Computed values

Compound; Space group; System; Functional; Remark; Isotropic ¹⁷⁷Hf hyperfine coupling a [MHz]; Axial ¹⁷⁷Hf hyperfine coupling b (A∥ = a + 2b) [MHz]
monoclinic HfO₂; P2₁/c, monoclinic; defect pair of a fluorine dopant on an oxygen site and a niobium dopant on a hafnium site, charge 0, spin 1, on the O site with 3 Hf at a mean 2.08 Å, about C1 symmetry, nucleus: Hf with 7 O at 2.05 to 2.26 Å, 3.35 Å from the atom with the most spin; DFT-HSE06; "hardly checked against measurements for such a metal; the isotropic part lacks core polarization"; 7.24; -0.19